First-principles data

| Formula | System | Theory | Remark | In 1s XPS binding energy shift (initial-state approximation) referenced to the mean of all In sites in the defect-free film [eV] | Initial-state In 1s core-level binding energy shift relative to the same atom in the defect-free structure [eV] |
|---|---|---|---|---|---|
| a-InGaO (In:Ga = 2:1) | In atom (bonded to 5 O and 1 H; to 6 O without the defect; 2.08 Å from the defect) at an O vacancy holding one H (charge +1; as H on metal; the missing O was bonded to 4 In; nearest metals In at 2.1 Å, In at 2.1 Å, In at 2.4 Å, In at 2.5 Å and Ga at 3.4 Å) | r2SCAN | not checked against measurements; a learned potential made the glass; without the cell's charged background, about 0.2 eV higher per unit of positive charge; with the core hole its sign may differ | 0.32 | 0.39 |